Q: What does DFT (PBE) give for a neutral Nb vacancy in ScNbH2 (Pmmm) (32-atom cell)?
A: The mean outward shift of the defect site's first shell of neighbours is -0.125 Å and the largest shift of a host atom is 0.205 Å.

Q: What does DFT (PBEsol) give for the (110) surface of LiH (Fm-3m) (4.2 Å film)?
A: The electron affinity is 1.38 eV.